First-principles data

With DFT (r2SCAN), we obtain for Mg$_{2}$Cd$_{3}$S$_{4}$Te (I$\bar{4}$m2, No. 119) a lattice constant a of 4.223 Å and a lattice constant c of 29.12 Å.
With DFT (r2SCAN), we obtain for Ti$_{2}$PtAl$_{3}$ (Cmmm, No. 65) a lattice constant a of 3.810 Å, a lattice constant b of 12.05 Å and a lattice constant c of 4.010 Å.
With hybrid DFT (HSE06), we obtain for HgAlGaSe$_{2}$Te$_{2}$ (C2, No. 5) a lattice constant a of 8.383 Å, a lattice constant b of 11.33 Å, a lattice constant c of 6.002 Å, a density of 5.685 g/cm³, a mean distance to the nearest neighbour of 2.521 Å and a mean distance from Ga to its 4 nearest neighbours of 2.531 Å.
Calculations on VOs (Pm$\bar{3}$m, No. 221) with DFT (PBEsol) yield a lattice constant a of 2.989 Å, a density of 14.99 g/cm³, a mean distance to the nearest neighbour of 2.589 Å and a mean distance from Os to its 8 nearest neighbours of 2.589 Å.
Calculations on Fe$_{5}$Si$_{3}$ (Im$\bar{3}$m, No. 229) with DFT (PBEsol) yield a lattice constant a of 5.482 Å.
With r2SCAN+D3(BJ), we obtain for Zr substituting for Ga in beta-GaS (P63/mmc) (1 in 16) a lattice constant a of 3.607 Å, a mean distance from the doped site to its 4 nearest neighbours of 2.491 Å and a change in volume per atom of 2.026 %.
Calculations on a tellurium substitutional on selenium in Cu$_{2}$HgGeS$_{2}$Se$_{2}$ (C2, No. 5) (1 of 8 replaced) with DFT (r2SCAN) yield a lattice constant a of 12.16 Å, a lattice constant b of 5.668 Å, a lattice constant c of 5.683 Å, a mean distance from the doped site to its 4 nearest neighbours of 2.612 Å and a change in volume per atom of 1.442 %.
With hybrid DFT (HSE06), we obtain for Li$_{2}$SnS$_{2}$Se (Cmc2$_{1}$, No. 36) a lattice constant a of 12.16 Å, a lattice constant b of 7.011 Å, a lattice constant c of 6.578 Å, a density of 3.264 g/cm³, a mean distance to the nearest neighbour of 2.411 Å and a mean distance from Sn to its 4 nearest neighbours of 2.468 Å.
With r2SCAN+D3(BJ), we obtain for an arsenic substitutional on sulfur (site 1 of 2) in 4Hb-TaS$_{2}$ (P6$_{3}$/mmc, No. 194) (1 of 24 replaced) a lattice constant a of 3.346 Å, a lattice constant c of 23.69 Å, a mean distance from the doped site to its 3 nearest neighbours of 2.559 Å and a change in volume per atom of 0.032 %.
Calculations on Ta5Ti3C8 (R3m) with DFT (r2SCAN) yield a lattice constant a of 3.127 Å and a lattice constant c of 61.06 Å.
Calculations on a silver substitutional on magnesium in BaMgBiF (P4/nmm, No. 129) (1 of 8 replaced) with DFT (r2SCAN) yield a lattice constant a of 4.635 Å, a lattice constant c of 9.983 Å, a mean distance from the doped site to its 8 nearest neighbours of 3.086 Å and a change in volume per atom of -0.419 %.
With DFT (r2SCAN), we obtain for a tin substitutional on titanium in Ti$_{2}$InN MAX phase (1 of 16 replaced) a lattice constant a of 3.077 Å, a lattice constant c of 14.36 Å, a mean distance from the doped site to its 3 nearest neighbours of 2.592 Å and a change in volume per atom of 2.911 %.
With hybrid DFT (HSE06), we obtain for an arsenic substitutional on oxygen (1-fold site) in a sheet of ZrW$_{2}$O$_{8}$ (1 of 24 replaced) a lattice constant a of 5.900 Å, a height between the outermost atoms of 7.523 Å, a mean distance from the doped site to its nearest neighbour of 2.345 Å and a change in area per atom of -0.078 %.
Calculations on a silver substitutional on yttrium (8-fold site) in Mn5Si3-type Y$_{5}$Si$_{3}$ (1 of 30 replaced) with DFT (r2SCAN) yield a lattice constant a of 8.451 Å, a lattice constant c of 6.353 Å, a mean distance from the doped site to its 8 nearest neighbours of 3.072 Å and a change in volume per atom of -0.847 %.
With hybrid DFT (HSE06), we obtain for Rb$_{2}$AuCuTe$_{2}$ (C2/m, No. 12) a lattice constant a of 16.37 Å, a lattice constant b of 5.459 Å, a lattice constant c of 5.459 Å, a density of 4.673 g/cm³, a mean distance to the nearest neighbour of 2.923 Å and a β of the conventional cell of 90.19 °.
With DFT (PBEsol), we obtain for an iron substitutional on chromium in Fr$_{2}$CrSe$_{2}$ (Ibam, No. 72) (1 of 6 replaced) a lattice constant a of 7.459 Å, a lattice constant b of 14.56 Å, a lattice constant c of 6.655 Å, a mean distance from the doped site to its 4 nearest neighbours of 2.470 Å and a change in volume per atom of -0.602 %.